DFT results

Calculations on the reaction Ti(N(CH3)2)2Cl2* + SiCl3* → Ti(N(CH3)2)2Cl* + SiCl4* on Si/Ti-terminated Ti5Si3(0001) with rev-vdW-DF2 (remark: the program warned about an electronic state; the barrier may be far too high, as the path may not begin at the reactant's lowest pose; further bonds break past the saddle) yield a titanium-chlorine distance in the activated complex (bond being broken) of 3.61 Å, a d(Cl–Si) at the transition state for the incipient bond of 2.74 Å, a ν‡ (magnitude of the imaginary frequency, fixed slab) of 24 1/cm, a q_Bader(ads) at the TS of -1.51 e and a zero-point energy contribution to the forward activation barrier of -0.10 eV.